DFT results

Q: What does Boltzmann equation in r2SCAN give for AlGePN4 in I2_12_12_1, #24 (temperature: 300)?
A: The r²SCAN-calculated mean κph at room temperature is 72.1 W/(m·K), the lowest principal lattice thermal conductivity at room temperature from the phonon Boltzmann equation with r2SCAN force constants is 64.38 W/(m·K), the ratio of κL in the most conductive direction to that in the least conductive at room temperature (Boltzmann transport, r²SCAN) is 1.19, the average phonon linewidth-to-frequency ratio at room temperature from the Boltzmann transport equation with r2SCAN is 0.29 % and the off-diagonal fraction κOD/κL at room temperature (BTE, r2SCAN) is 0.25 %.

Task: estimate the Boltzmann equation in r2SCAN result for Al6WO12 in R-3, #148 (temperature: 300).
Answer: r²SCAN-calculated mean κph at room temperature 14.9 W/(m·K), lowest principal lattice thermal conductivity at room temperature from the phonon Boltzmann equation with r2SCAN force constants 14.83 W/(m·K), ratio of κL in the most conductive direction to that in the least conductive at room temperature (Boltzmann transport, r²SCAN) 1.01, average phonon linewidth-to-frequency ratio at room temperature from the Boltzmann transport equation with r2SCAN 0.83 % and off-diagonal fraction κOD/κL at room temperature (BTE, r2SCAN) 4.39 %

Task: estimate the Boltzmann equation in r2SCAN result for Ta9Ir8AuGa2Si7 in I-4m2, #119 (temperature: 300).
Answer: r²SCAN-calculated mean κph at room temperature 26.0 W/(m·K) and average phonon linewidth-to-frequency ratio at room temperature from the Boltzmann transport equation with r2SCAN 0.28 %

Task: estimate the Boltzmann equation in r2SCAN result for Zn2AsN3 in Cmc21 (temperature: 300).
Answer: r²SCAN-calculated mean κph at room temperature 37.8 W/(m·K), lowest principal lattice thermal conductivity at room temperature from the phonon Boltzmann equation with r2SCAN force constants 35.86 W/(m·K), ratio of κL in the most conductive direction to that in the least conductive at room temperature (Boltzmann transport, r²SCAN) 1.12, average phonon linewidth-to-frequency ratio at room temperature from the Boltzmann transport equation with r2SCAN 1.01 % and off-diagonal fraction κOD/κL at room temperature (BTE, r2SCAN) 0.57 %

Task: estimate the Boltzmann equation in r2SCAN result for Al2TiO5 (dialuminium titanium pentaoxide) in Pnma, #62 (temperature: 300).
Answer: r²SCAN-calculated mean κph at room temperature 12.2 W/(m·K), lowest principal lattice thermal conductivity at room temperature from the phonon Boltzmann equation with r2SCAN force constants 7.45 W/(m·K), ratio of κL in the most conductive direction to that in the least conductive at room temperature (Boltzmann transport, r²SCAN) 2.62, average phonon linewidth-to-frequency ratio at room temperature from the Boltzmann transport equation with r2SCAN 2.20 % and off-diagonal fraction κOD/κL at room temperature (BTE, r2SCAN) 6.00 %
Experimentally, Al2TiO5 (tialite, Cmcm) has a thermal conductivity of 2 W/(m K) (ceramic, sintered at 1500 C, density only 2.9-3.0 g/cm3).

Q: What does Boltzmann equation in r2SCAN give for Zn3Si2O7 in P21 (temperature: 300)?
A: The r²SCAN-calculated mean κph at room temperature is 7.9 W/(m·K), the lowest principal lattice thermal conductivity at room temperature from the phonon Boltzmann equation with r2SCAN force constants is 5.65 W/(m·K), the ratio of κL in the most conductive direction to that in the least conductive at room temperature (Boltzmann transport, r²SCAN) is 1.67, the average phonon linewidth-to-frequency ratio at room temperature from the Boltzmann transport equation with r2SCAN is 1.40 % and the off-diagonal fraction κOD/κL at room temperature (BTE, r2SCAN) is 4.00 %.